Simulation summary

DD-RSH-CAM run on ordered GeSe0.25S0.75 in No. 2, Na_i, an ordered alloy (remark: the guest may have taken a host atom's site; this charge state isn't settled) finished: nearest-neighbor Na-S distance (charge state -1) = 2.72 Å